Compound & Symmetry & Case & Theory & dNN(C), bulk, q = +1 [Å] & Löwdin atomic charge on C in the bulk (q = +1) [e] \\
\hline
GaAs & F-43m & C on Ga's site at the Ga core of the perfect 60° dislocation, Burgers vector 1/2⟨110⟩, line along ⟨110⟩, glide plane (111), core structure: glide set, with a 5/7 ring and a single period, one defect per 16.0 Å of line & r²SCAN & 2.11 & -0.46 \\